Calculated properties

[DFT-r2SCAN] WAs2 [C2/m], Ge substituting for As (6-fold site), 1 in 24: average DOS within approximately ±0.4 eV of the Fermi level = 0.374 states/eV per atom
[DFT-HSE06] Ir3 S2 Te4 [C2/m]: average DOS within approximately ±0.4 eV of the Fermi level = 0.148 states/eV per atom
[rVV10] Ag1 Al7 [Fm-3m], Li_Ag, sublattice concentration 1/4: average DOS within approximately ±0.4 eV of the Fermi level = 0.384 states/eV per atom
[HSE06+D3(BJ)] Ba1 Bi4 Cl2 O6 [I4/mmm]: average DOS within approximately ±0.4 eV of the Fermi level = 0.046 states/eV per atom
[r2SCAN+D3(BJ)-ATM] VPd14Ga [P4/mmm]: average DOS within approximately ±0.4 eV of the Fermi level = 1.049 states/eV per atom
[mBEEF] TiTaMo2Al8 [Imm2]: average DOS within approximately ±0.4 eV of the Fermi level = 0.579 states/eV per atom
[DFT-PBEsol] Ga1 La1 Rh1 [P4/nmm], Rh_La^0, 24-atom host supercell: average DOS within approximately ±0.4 eV of the Fermi level = 0.671 states/eV per atom
[DFT (LDA)] Sc5 Sn3 [P6_3/mcm]: average DOS within approximately ±0.4 eV of the Fermi level = 0.804 states/eV per atom
[DFT-PBEsol] Ga3 Pt4 Si1 Sr2 [C222], Ge_Ga (4-fold site), sublattice concentration 1/9: average DOS within approximately ±0.4 eV of the Fermi level = 0.439 states/eV per atom
[LAK] Ag1 La2 P4 Pd3 [P-4m2]: average DOS within approximately ±0.4 eV of the Fermi level = 0.323 states/eV per atom
[MS-B86bl] Hf2Zr2MoC5 [R3m]: average DOS within approximately ±0.4 eV of the Fermi level = 0.226 states/eV per atom
[DFT-r2SCAN] Co4 Fe1 Nb1 [F-43m]: average DOS within approximately ±0.4 eV of the Fermi level = 1.073 states/eV per atom, spin polarization near the Fermi level = -56.59 %, largest single-site spin moment (m_max) = 2.973 μB